DFT results

mBEEF gives S substituting for P (S<sub>P</sub>) in Ti<sub>4</sub>CP<sub>2</sub>N (space group P-3m1, No. 164) (substitution level 1/8) (remark: doubtful: it includes the strain energy of another functional's geometry) a substitution energy of -0.94 eV.